## monoclinic TaNb₂Se₆H₃ (Cm)
r2SCAN+D3(BJ)+SOC results
V/N: 16.8 A^3/atom